Within DFT-PBEsol, InGa4AlP6 (indium gallium aluminum phosphide) (Pmm2, No. 25) (uniaxial [001] strain of +2%) is found to have a hole mass (harmonic mean over directions) of 0.236 m_e, an energy relative to the unstrained cell of 2.247 meV/atom and a uniaxial stress, positive in tension of 1.810 GPa.
Within DFT-PBEsol, Al4GeSb2Se (I-42m) is found to have a hole mass (harmonic mean over directions) of 0.195 m_e, a shear modulus (Hill average) of 29.50 GPa, a Young's modulus (Hill average) of 75.26 GPa, an elastic constant C11 of 82.41 GPa and an elastic constant C12 of 43.19 GPa.
KNaSr2Cl6 (potassium sodium strontium chloride) (R3, No. 146) (ε_biax = -0.8% in the (10-10) plane) was studied in OFR2 (remark: doubtful), where its hole mass (harmonic mean over directions) equals 1.808 m_e.
ScLiO2 (scandium lithium oxide) (P6_3/mmc, No. 194) was studied in AM05, where its hole mass (harmonic mean over directions) equals 1.129 m_e.